## GaAs, diffusion of the P_As-V_As complex, zinc-blende, singly positive
HSE results
remark: this method missed its lab check
migration barrier in all three dimensions: 2.57 eV

## chalcopyrite MgSnAs2 (I-42d), (101) surface, ending in half a plane of As over Mg, As and Sn, from the bulk band edges
r2SCAN+rVV10 results
EA: 3.76 eV

## Tl2Pd3S2(0001) slab (R-3m), terminated by S over Pd3Tl
r²SCAN results
workfunction: 5.47 eV

## Zn2BaSi2O7(1 1 0) slab (Cmcm), terminated by 2 O over Si
r²SCAN results
offset of occupied surface levels above the VB edge: 0.51 eV
mean tensile surface stress (τ11 + τ22)/2: -0.2 N/m

## MgCN2 (P63/mmc), Mg vacancy
r2SCAN with HSE06 band edges results
remark: further charges may be stable
N_unpaired (q = -1): 1
N_unpaired (q = -2): 0.00

## GaInZnO4(0 0 1) slab (Cmcm), terminated by a half layer of InO2 over ZnGaO2, from the bulk band edges
HSE results
VBM depth below vacuum: 6.85 eV

## Ta3La2O8S2 (Pnnm), substitutional Cl on the O site, site 8h at 0.06 0.4 0.26
HSE results
remark: further charges may be stable
ε(+1/0) − Ev: 1.20 eV
Ec − ε(+1/0): 0.60 eV

## Rh2TaCa(1 0 2) slab (P4/mmm), terminated by Rh over CaTa
r²SCAN results
workfunction: 3.90 eV

## Cu3In2GaSe6 (C2), (001) surface, ending in CuInSe over Se, from the bulk band edges
r²SCAN results
EA: 4.83 eV

## rhombohedral YOF (R-3m), O interstitial
r2SCAN with HSE06 band edges results
N_unpaired (q = +2): 0.00
N_unpaired (q = +1): 1
N_unpaired (q = 0): 0.00
N_unpaired (q = -1): 1
N_unpaired (q = -2): 0.00

## EuSi6(0 0 1) slab (Cmcm), terminated by a half layer of Eu over Si
r²SCAN results
shift of the outer Eu atoms toward the vacuum, relative to the slab midplane: -0.29 Å

## PdCoP (P4/nmm), neutral Pd vacancy, Pd-rich
r²SCAN results
formation energy without structural relaxation: 1.08 eV
net moment change: 0.0 μB

## Sn3AgBa(1 0 1) slab (I4mm), terminated by a half layer of Ba over Sn and Ag
r²SCAN results
workfunction: 2.83 eV

## Mg2AsN3 (Cmc21), substitutional vanadium on the Mg site
HSE results
ε(+2/+1) − Ev: 0.95 eV
Ec − ε(+2/+1): 3.15 eV
ε(+1/0) − Ev: 3.02 eV
Ec − ε(+1/0): 1.08 eV

## AlTiO3 (P1)
r2SCAN+U results
energy above the convex hull: 33 meV/atom
volumetric mass density: 4.23 g cm⁻³

## monoclinic HfO2 (P21/c), complex formed by an interstitial H atom and substitutional Nb on the Hf site
r²SCAN results
Eb ((Nb_Hf-H_i)^{+2} formed from Nb_Hf^{+1} + H_i^{+1}, positive means attraction): -0.14 eV
Eb ((Nb_Hf-H_i)^{+1} formed from Nb_Hf^{0} + H_i^{+1}, positive means attraction): 0.07 eV
Eb ((Nb_Hf-H_i)^{0} formed from Nb_Hf^{+1} + H_i^{-1}, positive means attraction): 0.83 eV
Eb ((Nb_Hf-H_i)^{-1} formed from Nb_Hf^{0} + H_i^{-1}, positive means attraction): 0.38 eV
Eb ((Nb_Hf-H_i)^{-2} formed from Nb_Hf^{-1} + H_i^{-1}, positive means attraction): -0.12 eV

## Zn12Y(1 0 1) slab (I4/mmm), terminated by Zn over YZn4
r²SCAN results
workfunction: 4.04 eV

## Mg2BaSb2(0 0 1) slab (I4/mmm), terminated by a half layer of Ba over Sb
r2SCAN+rVV10 results
mean tensile surface stress (τ11 + τ22)/2: -0.8 N/m

## LuxBi1−xVO4 (x = 0.875) (I41/amd), disordered solid solution
HSE results
calculated fundamental gap including spin–orbit effects: 4.11 eV

## TiRu3O8 (Immm), (110) surface, ending in Ti over O
r²SCAN results
workfunction: 3.17 eV

## Al2KBr7(0 0 1) slab (P21/c), terminated by Al over Br, from the bulk band edges
r2SCAN+rVV10 results
EA: 2.62 eV

## ordered Hf0.5Zr0.5O2 (Pc), complex formed by substitutional Ga on the Hf site and substitutional F on the O site, an ordered alloy
HSE results
remark: the host may rearrange around F_O–Ga_Hf(-2)
Eb ((F_O-Ga_Hf)^{-2} formed from F_O^{-1} + Ga_Hf^{-1}, positive means attraction): 1.09 eV

## wolframite InTaO4 (P2/c), interstitial Ta
HSE results
remark: further charges may be stable
ε(+5/+3) − Ev: 3.08 eV
Ec − ε(+5/+3): 2.22 eV
ε(+3/+2) − Ev: 3.96 eV
Ec − ε(+3/+2): 1.34 eV
ε(+2/+1) − Ev: 4.01 eV
Ec − ε(+2/+1): 1.29 eV

## La3Ir0.5Nb0.5O7 (Cmcm), random alloy
r²SCAN results
avg. NN spacing (Ir–O): 1.98 Å
avg. NN spacing (Nb–O): 2.00 Å

## CaTe3O8 (C2/c), Te vacancy, site 8f at 0.22 0.09 0.86
r2SCAN with HSE06 band edges results
remark: further charges may be stable
ε(+4/0) − Ev: 0.61 eV
Ec − ε(+4/0): 3.09 eV
ε(0/-2) − Ev: 1.45 eV
Ec − ε(0/-2): 2.24 eV
ε(-2/-3) − Ev: 1.81 eV
Ec − ε(-2/-3): 1.89 eV

## BiAgS2 (R-3m), substitutional N on the S site, in the growth that favours it most
r2SCAN with HSE06 band edges results
ΔEf(q = 0) with the Fermi energy at the VBM: 3.51 eV
ΔEf(q = -1) with the Fermi energy at the VBM: 3.51 eV

## chalcopyrite TlCuS2 (I-42d), (110) surface, ending in S over TlCu
r²SCAN results
workfunction: 4.99 eV

## Sr2IrPd3Sn4 (P-4m2), (101) surface, ending in 2 Sr over IrSn
r²SCAN results
workfunction: 2.29 eV

## IrMn3Ge (P213), arsenic dissolved at low concentration
r²SCAN results
remark: it replaces Ge
solution energy at the solubility limit: 0.83 eV
solute relaxation volume: 0.4 Å³ per solute atom

## monoclinic As2Se3 (P21/c), substitutional Br on the Se site, site 4e at 0.13 0.62 0.6, in the growth that favours it most
r2SCAN+rVV10 with HSE06 band edges results
ΔEf(q = +1) with the Fermi energy at the VBM: 0.37 eV
ΔEf(q = 0) with the Fermi energy at the VBM: 1.40 eV
ΔEf(q = -1) with the Fermi energy at the VBM: 2.92 eV

## Ir3ScB2 (P6/mmm), neutral Sc vacancy, Sc-rich
r²SCAN results
remark: Another defect let the crystal relax to a form that is 3 meV per atom lower, so the crystal may be unstable, though in a metal so small a gain may come from the sampling of k-points
formation energy without structural relaxation: 3.56 eV
net moment change: 1.7 μB

## Co12Y2P7 (P-6)
r²SCAN results
enthalpy of formation: -0.73 eV per atom